HfZr2TaTe8 [P2/m, #10] was studied in optB88-vdW, where its atomic volume equals 30.4 Å^3/atom.